Simulation summary

Task: estimate the BEEF-vdW result for the (11-20) surface plane of Ti2CAs (R-3m) (t_film = 9.5 Å).
Answer: work function φ 4.45 eV

Task: estimate the HSE06 result for a (001) film of Au2Cu3 (about 15 Å thick, with Li for the outermost Au).
Answer: work function φ 3.02 eV

Task: estimate the r²SCAN result for the (110) surface plane of NbWO4 (I4_1md) (t_film = 7.3 Å).
Answer: work function φ 4.86 eV

Q: What does optB88-vdW give for the (110) surface plane of NbNi2Al (P4/mmm) (t_film = 13.7 Å)?
A: The work function φ is 4.27 eV.